First-principles data

HSE06 (partly with r2SCAN force constants) + T-matrix and Boltzmann transport predicts that the Si_{Ga} defect in ZnInGaO4 [R3m, No. 160] (ordered model, q = +1, n_def = 1×10²⁰ cm⁻³, without phonon-carrier scattering) (remark: the same calculation in r2SCAN missed its lab check on dopants that give free carriers; the defect's scattering is probably a little low; the real, disordered material conducts heat much less well) has a phonon thermal conductivity normal to the c-axis at 300 K of 26.6 W/m·K and a lattice thermal conductivity along the c axis at 300 K of 19.0 W/m·K.